Computed values

Compound	Space group	System	Method	Unit-cell edge length a [Å]	Mean dopant-site bond length (CN = 8) [Å]	Atomic volume change ΔΩ/Ω_0 [%]
TaCo2Al	Fm-3m	Zr substituting for Ta, 1 in 8	r²SCAN	5.937	2.625	0.761